optB86b-vdW gives a bilayer of GaSe-type Ga2SSe (Se-Ga-Ga-S from the bottom) on GaSe sliding from AbbA BaaB to AbbA CbbC stacking (stacking written from the bottom layer up, anion sites capitalized, lattice mismatch fully accommodated by strain) (remark: not checked against measurements) a lattice parameter of 3.727 angstrom, a change in the vacuum-to-vacuum electric potential difference, top minus bottom of 0.7 mV and a switchable 2D sheet polarization (half the size of the change in dipole per area normal to the plane) of 0.003 pC/m. PBEsol gives 1L GaInS3 (α-In2Se3 prototype, bottom→top S-Ga-S-In-S) (relaxed starting from the polar arrangement, bottom metal 4-fold, top metal 6-fold coordinated) (remark: not checked against measurements) a lattice parameter of 3.740 angstrom, a thickness d (outermost atomic plane to outermost atomic plane) of 6.09 angstrom, a vertical position of the middle anion relative to the mean of the two metal heights (positive up) of 0.275 angstrom, an out-of-plane 2D polarization (positive upward) of -14.02 pC/m and a vacuum-to-vacuum electrostatic potential step (top minus bottom) of -1.584 V. LDA predicts that CuInP2Se6 monolayer, CuInP2S6 structure type (at -4% biaxial strain, relaxed from a polar start, dipole pointing down) (remark: not checked against measurements; it has no polar well) has a lattice parameter of 6.051 angstrom, a thickness d (outermost atomic plane to outermost atomic plane) of 3.46 angstrom, a vacuum-to-vacuum electrostatic potential step (top minus bottom) of 0.000 V and an average in-plane 2D stress with tension taken as positive of -3.41 N/m. rev-vdW-DF2 predicts that a bilayer of GaSe-type GaInS2 (S-Ga-In-S from the bottom) on SnS2 sliding from AbC AccA to AbC BaaB stacking (sites lettered from the bottom, anions in capitals, strained to a common lattice) (remark: not checked against measurements) has a lattice parameter of 3.705 angstrom, a change in the vacuum-to-vacuum electric potential difference, top minus bottom of -67.5 mV, a switchable 2D sheet polarization (half the size of the change in dipole per area normal to the plane) of 0.299 pC/m and a peak shear stress between the layers when sliding away from AbC AccA stacking of 329 MPa. optB86b-vdW gives a 6-layer MoS2 slab with layer registry AbA BcB CaC AbA CaC BcB, anions in capitals (anion positions in capital letters, lowest atomic plane first) (remark: not checked against measurements) an in-plane lattice constant held at the single-layer value of 3.161 angstrom, an electrostatic potential jump from the vacuum below to the vacuum above of -59.4 mV and an out-of-plane 2D polarization (positive upward) of -0.526 pC/m. r2SCAN+rVV10 predicts that AgGaP2Se6 monolayer, CuInP2S6 structure type (after relaxation of an initially polar structure) (remark: it has no polar well) has a lattice parameter of 6.371 angstrom. rev-vdW-DF2 gives a 4-layer stack of MoSi2N4 in AbBcBbA BcCaCcB CaAbAaC BcCaCcB stacking (sites lettered from the bottom, anions in capitals) (remark: not checked against measurements) an in-plane lattice constant held at the single-layer value of 2.903 angstrom, an electrostatic potential jump from the vacuum below to the vacuum above of 137.2 mV and an out-of-plane 2D polarization (positive upward) of 1.215 pC/m. LDA gives a CuInP2S6-type monolayer of CuSbP2S6 (relaxed from a polar start, dipole pointing up) (remark: not checked against measurements; another form is lower than the polar one) a lattice parameter of 6.087 angstrom, a thickness d (outermost atomic plane to outermost atomic plane) of 3.37 angstrom, an out-of-plane 2D polarization (positive upward) of 2.52 pC/m and a vacuum-to-vacuum electrostatic potential step (top minus bottom) of 0.285 V.